Task: estimate the r2SCAN+rVV10 result for the reaction O-AlEt(OH)* + H2O → O-Al(OH)2* + C2H6 (co-reactant's ligand exchange; following O-H* + AlEt3 → O-AlEt2* + C2H6 and then O-AlEt2* + H2O → O-AlEt(OH)* + C2H6; the grafted Al is bonded to one O and one OH of the surface) on (101)-oriented alpha-cristobalite SiO2 with a silanol number of 4.9 OH/nm2 (all single silanols) (in-plane supercell area of 1.63 nm²) (remark: not checked against measurements; includes a rearrangement of the surface).
Answer: adsorption energy before reaction (negative if bound) -1.11 eV

Task: estimate the r2SCAN+rVV10 result for the etch step (*Ge)(*GeH)2Ge• + CCl4(g) → (*Ge)(*GeH)2GeCl + CCl3(g) (the dangling bond taking Cl from CCl4) on Ge(110), with one H on each top Ge atom (1.36 nm² cell) (remark: not checked against measurements).
Answer: adsorption energy before reaction (negative if bound) -0.34 eV, reaction energy (from the separated reactants to the separated products) -1.00 eV, reaction energy (from the separated reactants to the adsorbed products, before desorption) -1.27 eV and desorption energy of the gaseous product 0.26 eV